Task: estimate the r²SCAN result for a complex of N at an interstitial site and As at the Si position (N_i–As_Si) in 4H-silicon carbide (P6_3mc, no. 186) (4H structure, charge state 0, at the silicon site coordinated by 4 carbon atoms at 1.89 to 1.90 Å) (remark: such values missed their lab check).
Answer: initial-state C 1s binding-energy shift from the perfect crystal (one atom 1.1 Å from the defect's centre) 0.83 eV, initial-state C 1s binding-energy shift from the perfect crystal (one atom 2.1 Å from the defect's centre) 0.78 eV, initial-state Si 2p binding-energy shift from the perfect crystal (one atom 2.3 Å from the defect's centre, the lower in value of 2 sorts there) -0.03 eV, initial-state Si 2p binding-energy shift from the perfect crystal (one atom 2.3 Å from the defect's centre, the higher in value of 2 sorts there) 0.15 eV, initial-state Si 2p binding-energy shift from the perfect crystal (one atom 2.5 Å from the defect's centre) -0.57 eV and initial-state C 1s binding-energy shift from the perfect crystal (one atom 2.6 Å from the defect's centre) 0.90 eV